DFT results

According to r2SCAN+SOC, the (110) HgCsBrI2 surface (P21/m, No. 11) (10.2 Å film) (remark: doubtful: it includes the strain energy of another functional's geometry) has a surface formation energy of 0.06 J/m2.
According to SOGGA, the (001) SnSr2 surface (Pnma, No. 62) (10.0 Å film) (remark: doubtful: it includes the strain energy of another functional's geometry) has a surface formation energy of 0.58 J/m2.
At the HISS level, the (100) surface of V7Mo2 (C2/m) (9.0 Å film) (remark: doubtful: it includes the strain energy of another functional's geometry) shows a surface formation energy of 2.98 J/m2.
According to HSE06, the (110) SnGa5Ti4 surface (P4/m, No. 83) (9.0 Å film) (remark: doubtful: it includes the strain energy of another functional's geometry) has a surface formation energy of 2.02 J/m2.